Simulation summary

titanium monosilicide (Cmmm, orthorhombic), (010) face, 12.4 Å thin film by LDA => electronic density of states near the Fermi level (within about 0.2 eV) 0.716 states/eV per atom
intermetallic NiAu2In, (100)-oriented slab, ~8 Å thick ({110} of the parent tetragonal lattice), outermost In replaced by Ag by HSE06 (remark: doubtful) => electronic density of states near the Fermi level (within about 0.2 eV) 0.367 states/eV per atom
HfGe, (001) film, about 10 Å thick, with Pb for the outermost Ge by HSE06 => electronic density of states near the Fermi level (within about 0.2 eV) 0.446 states/eV per atom
intermetallic ScPdAuZn (F-43m, cubic), (110) face, 6.8 Å thin film by HISS+SOC (remark: doubtful: the k-mesh, or the interpolation on it, may be too coarse) => electronic density of states near the Fermi level (within about 0.2 eV) 0.437 states/eV per atom
Zr3NbPd2, (110) film, about 10 Å thick ({110} on the underlying cubic axes) by r²SCAN => electronic density of states near the Fermi level (within about 0.2 eV) 1.171 states/eV per atom
L12 Pt3Zr (Pm-3m, cubic), (111) face, 4.6 Å thin film by vdW-DF-cx => electronic density of states near the Fermi level (within about 0.2 eV) 0.951 states/eV per atom
intermetallic LaIr2PdAl4 (R-3m, rhombohedral), (10-10) face, 3.7 Å thin film by BLYP (remark: doubtful) => electronic density of states near the Fermi level (within about 0.2 eV) 0.567 states/eV per atom
titanium gallium nitride Ti3GaN (P4/mbm, tetragonal), (100) face, 14.1 Å thin film by LDA => electronic density of states near the Fermi level (within about 0.2 eV) 0.933 states/eV per atom
intermetallic RuNi3Cu2 (P3m1, trigonal), (11-20) face, 6.3 Å thin film by HSE06 => electronic density of states near the Fermi level (within about 0.2 eV) 0.279 states/eV per atom, spin polarization near the Fermi level -4.61 %, largest on-site spin moment 1.147 μB
hafnium tungsten titanium oxide HfWTi2O8, (100)-oriented slab, ~10 Å thick ({100} of the parent tetragonal lattice) by r²SCAN (remark: doubtful: the cell isn't fully relaxed) => electronic density of states near the Fermi level (within about 0.2 eV) 0.182 states/eV per atom, spin polarization near the Fermi level 77.77 %, largest on-site spin moment 0.791 μB
intermetallic Ca2Mg4Zn, (0001)-oriented slab, roughly 15 angstroms thick, using the ordered phase's crystallographic axes, outermost magnesium atoms replaced by lithium by MS0 => electronic density of states near the Fermi level (within about 0.2 eV) 0.572 states/eV per atom
intermetallic RuIrNi2Al4 (R-3m, rhombohedral), (11-20) face, 10.4 Å thin film by r²SCAN (remark: doubtful) => electronic density of states near the Fermi level (within about 0.2 eV) 0.436 states/eV per atom
intermetallic YbIn3, (111)-oriented slab, approximately 8 Å thick, with Sn on the outermost In sites by r²SCAN (remark: doubtful) => electronic density of states near the Fermi level (within about 0.2 eV) 1.249 states/eV per atom
MnCoGa (I4mm), (100) surface, 4.4 Å film by r²SCAN => electronic density of states near the Fermi level (within about 0.2 eV) 0.392 states/eV per atom, spin polarization near the Fermi level 18.94 %, largest on-site spin moment 4.042 μB
intermetallic CaGaAl2, (001)-oriented slab, roughly 11 angstroms thick, using the ordered phase's crystallographic axes, outermost aluminum atoms replaced by indium by r²SCAN (remark: doubtful) => electronic density of states near the Fermi level (within about 0.2 eV) 0.418 states/eV per atom
intermetallic MnCo4Ni4, (100)-oriented slab, thickness: approx. 11 Å, indexing: ordered cell by HSEsol => electronic density of states near the Fermi level (within about 0.2 eV) 0.219 states/eV per atom, spin polarization near the Fermi level -2.96 %, largest on-site spin moment 3.833 μB